First-principles data

InCdHgCuS4 [#82]; r2SCAN+rVV10; crystal density 5.59 g/cm3; ΔE vs. competing phases 16 meV/atom; cohesive energy per atom 3.20 eV/atom
SnRhZrLi [#216]; r2SCAN+rVV10; crystal density 8.02 g/cm3; ΔE vs. competing phases -117 meV/atom; cohesive energy per atom 5.06 eV/atom
Pt5Ru [#123]; DFT-r2SCAN; crystal density 19.89 g/cm3; ΔE vs. competing phases 6 meV/atom; cohesive energy per atom 5.79 eV/atom; density of states at the Fermi energy 1.33 per eV per atom
PdNa2P2 [#63], no spin; r2SCAN+rVV10; crystal density 3.36 g/cm3; cohesive energy per atom 3.14 eV/atom; density of states at the Fermi energy 0.416 per eV per atom
InPt3Ca2 [#166]; DFT-PBEsol; crystal density 11.06 g/cm3; ΔE vs. competing phases 21 meV/atom; density of states at the Fermi energy 0.43 per eV per atom
6R-TaS2; r2SCAN+rVV10; crystal density 7.01 g/cm3; ΔE vs. competing phases 6 meV/atom; cohesive energy per atom 6.03 eV/atom; density of states at the Fermi energy 0.47 per eV per atom [measured: TaS2 (phase not stated): cohesive energy = 5.87 eV per atom; TaS2 (trigonal): density = 7.16 g/cm³ (powder, x-ray diffraction)]
ordered W0.5Mo0.5O2 [#65]; r2SCAN+U; crystal density 8.07 g/cm3; ΔE vs. competing phases -51 meV/atom
Ge3Te5S [Cc]; DFT-r2SCAN; crystal density 4.47 g/cm3; ΔE vs. competing phases 20 meV/atom; cohesive energy per atom 2.96 eV/atom
Ni3PtZn4 [P4/mmm]; DFT-r2SCAN; crystal density 10.73 g/cm3; ΔE vs. competing phases 20 meV/atom; cohesive energy per atom 3.52 eV/atom; density of states at the Fermi energy 0.29 per eV per atom
AlCoBe2Lu2O8 [#14]; DFT-r2SCAN; crystal density 6.84 g/cm3; ΔE vs. competing phases 35 meV/atom; cohesive energy per atom 6.42 eV/atom
ScTiH3 [P4/nmm]; DFT-r2SCAN; crystal density 3.40 g/cm3; ΔE vs. competing phases 53 meV/atom; cohesive energy per atom 3.71 eV/atom; density of states at the Fermi energy 0.34 per eV per atom
Bi2Ge4Se7 [#8]; r2SCAN+D4; crystal density 6.33 g/cm3; ΔE vs. competing phases 42 meV/atom
HgMg2S3 [#43]; DFT-r2SCAN; crystal density 4.04 g/cm3; ΔE vs. competing phases 34 meV/atom; cohesive energy per atom 3.29 eV/atom
Nb9Zr [#83]; DFT-r2SCAN; crystal density 8.33 g/cm3; ΔE vs. competing phases 34 meV/atom; cohesive energy per atom 6.32 eV/atom; density of states at the Fermi energy 1.55 per eV per atom
rock-salt KI; r2SCAN+rVV10; crystal density 3.21 g/cm3; ΔE vs. competing phases -277 meV/atom; cohesive energy per atom 2.88 eV/atom [measured: density = 3.13 g/cm³ (cubic, specific gravity), cohesive energy = 124.3 kcal/mol (298 K)]
KBa3Ti4H4O8 [P4/mmm]; SCAN; crystal density 5.12 g/cm3; density of states at the Fermi energy 0.14 per eV per atom